Calculated properties

| Compound | Case | Functional | Remark | Excess activation energy of vacancy-mediated hopping over Ta's own (hop barrier difference less vacancy binding) [eV] |
|---|---|---|---|---|
| Zn substituting for Ta in amorphous Ru₅₀Ta₅₀ | site average | PBEsol on r²SCAN geometries | the same calculation in r2SCAN missed its lab check; a learned potential made the glass; only 2 sites gave a value; sites were chosen for an easy hop of the host's atom | -0.61 |
| Rh on Ta's site in amorphous TaN | mean over sites | r²SCAN | not checked against measurements; a learned potential made the glass; only 1 site gave a value; sites were chosen for an easy hop of the host's atom | -0.90 |